The reaction [C2H3O2]* + HfCp2Cl2 → Cl* + [C2H3O2]Hf(C5H5)2Cl (HfCp2Cl2 = dichlorobis(cyclopentadienyl)hafnium) at a full inhibitor layer of acetic acid (bound by AcOH + NH2* → C2H3O2* + NH3; 4.3 per nm²) on amorphous Si3N4 with 4.3 NH2 and 4.3 NH per nm² (1.16 nm² cell) was studied in HSE06-D3(BJ)//r2SCAN+rVV10 (remark: not checked against measurements; its edge-sharing tetrahedra may be unusually reactive; one patch of a glass that a learned potential made; the slab has a lower form), where its overall reaction energy, separated reactants to separated products equals 1.54 eV.
Within optB88-vdW//rev-vdW-DF2, the reaction Mo(NH)F2* → MoNF2* + H* on Mo/N-terminated β-Mo2N(001) (remark: this method puts whole depositions too far uphill) is found to have a ΔE of reaction with adsorbates at infinite separation of 0.08 eV.